Computed values

Zr7P4O8 in P-1 | SevenNet-l3i5 (machine-learned potential) | bulk modulus B_0: 113 GPa
B2 AuMg | DFT (r2SCAN) | bulk modulus B_0: 93 GPa